crystal & symmetry & method & remark & result \\
\hline
Co2NCl & P-4m2 & PET-OMat-S (machine-learned potential) & - & Hill-averaged shear modulus G_H 24.39 GPa; modulus of elasticity (Hill average) 67.05 GPa; Poisson's ratio (Voigt–Reuss–Hill average) 0.375; isotropic aggregate V_P 4.783 km s⁻¹; polycrystalline transverse sound velocity 2.141 km s⁻¹; θ_D from the mean sound velocity 305.4 K \\
CaPbNb2O6 & P4/mmm & MACE-MPA-0 (machine-learned potential) & - & Hill-averaged shear modulus G_H 50.70 GPa; modulus of elasticity (Hill average) 138.5 GPa; E − E(P4mm) 3.36 meV atom⁻¹; Poisson's ratio (Voigt–Reuss–Hill average) 0.365; isotropic aggregate V_P 6.057 km s⁻¹; polycrystalline transverse sound velocity 2.789 km s⁻¹ \\
HgO (mercuric oxide) & F-43m & revPBE & - & Hill-averaged shear modulus G_H 3.80 GPa; modulus of elasticity (Hill average) 11.24 GPa; stiffness matrix element C44 7.54 GPa; polycrystalline transverse sound velocity 0.629 km s⁻¹; θ_D from the mean sound velocity 80.64 K \\
Li2TaNbS6 & Pmc2_1 & MACE-MPA-0 (machine-learned potential) & - & Hill-averaged shear modulus G_H 16.02 GPa; modulus of elasticity (Hill average) 40.76 GPa \\
ordered NiGe0.25Si0.75 & P2_1 & MACE-MPA-0 (machine-learned potential) & - & Hill-averaged shear modulus G_H 69.58 GPa; modulus of elasticity (Hill average) 181.9 GPa; Poisson's ratio (Voigt–Reuss–Hill average) 0.307; isotropic aggregate V_P 6.190 km s⁻¹; polycrystalline transverse sound velocity 3.268 km s⁻¹; θ_D from the mean sound velocity 469.0 K \\
Sb2STe2 & R3m & PET-OMat-S+D3(BJ) (machine-learned potential) & - & Hill-averaged shear modulus G_H 13.57 GPa; modulus of elasticity (Hill average) 32.07 GPa; stiffness matrix element C11 33.75 GPa; stiffness matrix element C12 -1.20 GPa; stiffness matrix element C13 14.71 GPa; stiffness matrix element C33 33.38 GPa \\
NaMnAs & P4/nmm & PET-OMat-S (machine-learned potential) & - & Hill-averaged shear modulus G_H 27.62 GPa; modulus of elasticity (Hill average) 67.28 GPa; Poisson's ratio (Voigt–Reuss–Hill average) 0.218; isotropic aggregate V_P 4.107 km s⁻¹; polycrystalline transverse sound velocity 2.466 km s⁻¹; θ_D from the mean sound velocity 306.4 K \\
PbGeO3 & R32 & MACE-MPA-0+D3(BJ) (machine-learned potential) & - & Hill-averaged shear modulus G_H 40.45 GPa; modulus of elasticity (Hill average) 110.3 GPa; stiffness matrix element C11 189.5 GPa; stiffness matrix element C12 117.4 GPa; stiffness matrix element C13 98.44 GPa; stiffness matrix element C33 202.8 GPa \\
CoPtSi2 & P4/mmm & PET-OMat-S (machine-learned potential) & doubtful: it relaxed to a cell whose proportions differ from the given one's by over 8% & Hill-averaged shear modulus G_H 13.00 GPa; modulus of elasticity (Hill average) 38.12 GPa; stiffness matrix element C11 196.0 GPa; stiffness matrix element C12 176.6 GPa; stiffness matrix element C13 180.4 GPa; stiffness matrix element C33 226.6 GPa \\
Ag2AlGaTe4 & I-4 & PBE & - & Hill-averaged shear modulus G_H 16.71 GPa; modulus of elasticity (Hill average) 44.20 GPa; stiffness matrix element C11 56.80 GPa; stiffness matrix element C12 33.99 GPa; stiffness matrix element C13 34.67 GPa \\
MoMnO4 & Cmmm & SevenNet-0 (machine-learned potential) & doubtful: it relaxed to a cell whose proportions differ from the given one's by over 8% & Hill-averaged shear modulus G_H 43.53 GPa; modulus of elasticity (Hill average) 116.0 GPa \\
ZnSc2O4 spinel & - & MACE-MPA-0 (machine-learned potential) & - & Hill-averaged shear modulus G_H 70.01 GPa; modulus of elasticity (Hill average) 183.0 GPa; stiffness matrix element C11 224.4 GPa; stiffness matrix element C12 124.5 GPa; stiffness matrix element C44 87.81 GPa; Poisson's ratio (Voigt–Reuss–Hill average) 0.307 \\